Calculated properties

Compound, System, Theory, Remark, Metastable (2-/-) CTL above the VBM [eV], Metastable (2-/-) CTL below the CBM [eV]
sinoite (disilicon dinitride oxide), O_{N}–Al_{Si} center, HSE06, the host may rearrange around Al_Si–O_N(-2), 4.92, 1.69